First-principles data

formula, symmetry, method, result, expt.
Ti2MgO4, Fd-3m, DFT-r2SCAN, a 8.491 Å; mass per unit volume 3.994 g/cm^3; average nearest-neighbor distance 1.984 Å, "a = 8.474 Å (spinel, powder), density 4.05 g/cm³ (spinel, pycnometry)"
YNiCu, Pmma, DFT-r2SCAN, a 4.023 Å; b lattice parameter 3.702 Å; unit cell dimension c 7.121 Å; mass per unit volume 6.612 g/cm^3; average nearest-neighbor distance 2.524 Å; shortest Y–neighbor distance in the first coordination shell 2.904 Å, -
Al5CuNi2Co2, P2/m, DFT-r2SCAN, a 6.404 Å; b lattice parameter 2.823 Å; unit cell dimension c 6.503 Å; mass per unit volume 6.127 g/cm^3; average nearest-neighbor distance 2.462 Å; β (conventional cell) 90.90 degrees, -
LaNaK2F6, I4/m, DFT-HSE06, a 6.303 Å; unit cell dimension c 9.153 Å; mass per unit volume 3.234 g/cm^3; average nearest-neighbor distance 2.391 Å; shortest K–neighbor distance in the first coordination shell 2.771 Å; largest K–ligand distance in the first coordination shell 2.771 Å, -